cubic Ag3Ir (Pm-3m, no. 221) was studied in r²SCAN (remark: doubtful: it includes the strain energy of another functional's geometry), where its ΔE_mix vs. Fm-3m Ir and Fm-3m Ag equals 416.3 meV per atom.

Within vdW-DF-cx, AgIr (P4/mmm) (remark: doubtful: it includes the strain energy of another functional's geometry) is found to have a ΔE_mix vs. Fm-3m Ir and Fm-3m Ag of 594.3 meV per atom.